Computed values

Formula  Space group  System  Functional  Remark  Result
a single Rh adatom on Rh(111) under 1.5% of biaxial compression  -  -  RPBE  not checked against measurements  lowest-barrier direction's hop activation energy 0.140 eV
the reaction cyclo[CH2CH2CH2CHCH]* → cyclo[CH2CH2CHCHCH]* + H* on Al/Rh-terminated RhAl(110)  -  -  harmonic transition-state theory on rev-vdW-DF2  this method missed its lab check on barriers  log₁₀ of the forward rate constant k_f (s⁻¹) at 200 °C 5.9; log₁₀ of the forward rate constant k_f (s⁻¹) at 300 °C 7.2; log₁₀ of the forward rate constant k_f (s⁻¹) at 400 °C 8.2; log10 of the reverse rate constant in s⁻¹ at 300 °C, per site at unit coverages 6.9; reactive sticking coefficient at 300 °C (log10) -0.5
the reaction AlHF* → AlF* + H* on W(110)  -  -  harmonic transition-state theory on r²SCAN+rVV10//rev-vdW-DF2  the same calculation in rev-vdW-DF2 missed its lab check on barriers  log₁₀ of the forward rate constant k_f (s⁻¹) at 200 °C 12.9; log₁₀ of the forward rate constant k_f (s⁻¹) at 300 °C 13.0; log₁₀ of the forward rate constant k_f (s⁻¹) at 400 °C 13.0; log10 of the reverse rate constant in s⁻¹ at 300 °C, per site at unit coverages 11.1
gas-phase reaction CH3C(CH2)NC(CH3)NC(CH3)CH3 → CH3C(CH2)NCCH3 + CH3C(CH3)N  -  -  a collision-limit estimate on PBE0-D3(BJ) with Lindemann falloff  not checked against measurements  log10 of the upper limit to the rate constant in s⁻¹ at 300 °C in 100 Pa of N2 -9.5
gaseous SiPh(OMe)3  -  name: trimethoxy(phenyl)silane  ωB97X-D3(BJ)  -  zero-point vibrational energy (ZPVE) 6.039 eV
ZnInGaO4  R3m  Al on Ga's site, ordered model, neutral, 1e20 defects/cm³  r²SCAN + T-matrix and Boltzmann transport  this method missed its lab check; the real, disordered material conducts heat much less well  average rate of phonon scattering by defects at 0.5 THz 0.0029 ns⁻¹; average rate of phonon scattering by defects at 1 THz 0.045 ns⁻¹; average rate of phonon scattering by defects at 1.5 THz 0.24 ns⁻¹; average rate of phonon scattering by defects at 2 THz 0.77 ns⁻¹; average rate of phonon scattering by defects at 3 THz 6.8 ns⁻¹; average rate of phonon scattering by defects at 4 THz 4.8 ns⁻¹
wurtzite gallium(III) nitride  -  Si-on-Ga substitution (Si_Ga), charge +1, C3v symmetry, local vibrational mode: the highest of 5, 2-fold degenerate  RPBE at r²SCAN's lattice  may lie within the host's longitudinal optical band  mode frequency (harmonic) 777 cm⁻¹
elementary step CH2* + * → CH* + H* on Mo3Si(110) with Si termination  -  -  RPBE//rev-vdW-DF2  not checked against measurements  ΔE_rxn (species adsorbed separately) 0.45 eV
the gas-phase ion-pair formation e⁻ + ZnCl2(NH3) → ZnCl2⁻ + NH3⁺ + e⁻  -  -  CCSD(T)//ωB97X-D3(BJ)  not checked against measurements  thermodynamic threshold (T = 0 K) 9.98 eV
Mo(OH)* → MoO* + H* on Mo(111)  -  -  RPBE//rev-vdW-DF2  this method puts whole depositions too far uphill  ΔE_rxn (species adsorbed separately) -0.49 eV
Ta2N (ditantalum nitride)  P-31m  vacancy-assisted Mn migration, Ta-site substitutional–vacancy pair, vacancy also on the Ta site  optB86b-vdW on r²SCAN geometries  -  local magnetic moment on Mn in the most stable configuration 2.58 μB
N_O in amorphous In-Ga-Zn-O (In:Ga:Zn = 5:1:3)  -  O site with initial bond lengths O–In = 2.07, 2.23, 2.34 Å and O–Zn = 2.15 Å  HISS  a learned potential made the glass; not checked against measurements, and a related check on crystals missed; one site in one model; may include the glass's own relaxation  (+/-) CTL below the CBM 0.79 eV; (+/-) CTL above the VBM 2.33 eV
two-atom system of uncharged Be and Cs in free space  -  zero of energy at infinitely separated atoms, lowest electronic state obtained  scalar-relativistic Hartree-Fock  not checked against measurements  interaction potential at an internuclear distance of 0.9 Å 89.89 eV; interaction potential at an internuclear distance of 1 Å 63.44 eV; interaction potential at an internuclear distance of 1.1 Å 45.09 eV; interaction potential at an internuclear distance of 1.2 Å 32.02 eV; interaction potential at an internuclear distance of 1.3 Å 22.74 eV; interaction potential at an internuclear distance of 1.4 Å 16.23 eV
ZB gallium(III) arsenide  -  Y-on-Ga substitution (Y_Ga), defect conc. 1E20/cm³, charge 0  r²SCAN + T-matrix and Boltzmann transport  this method missed its lab check  κ_L reduction at room temperature 50 %; Δ(1/κ) at room temperature 23 m K/kW
gaseous SbH2Et  -  -  PBE0-D3(BJ)  -  total dipole moment 0.93 D; ε_HOMO -6.90 eV; calculated frontier orbital energy gap 6.40 eV; ZPE 206.3 kJ/mol; standard molar entropy at 298 K 315 J/(mol K); wavenumber of the strongest IR-active mode in the harmonic approximation 1946 cm⁻¹
a-HfO2 with 6.7 F/nm²  -  top Hf atom (originally bonded to 5 F and 1 O) carrying 3 NMe2 (the surface has 3 F fewer), 1.19 nm^2 surface supercell  r²SCAN+rVV10  one patch of a glass that a learned potential made; the surface is metastable, as it has a lower form  Hf Bader charge 2.63 e; overall QTAIM (Bader) charge of the ligands -1.72 e; outward relaxation of the Hf atom 0.22 Å; shortest bond distance from the Hf atom to the surface 2.02 Å; number of surface bonds retained by the Hf atom 3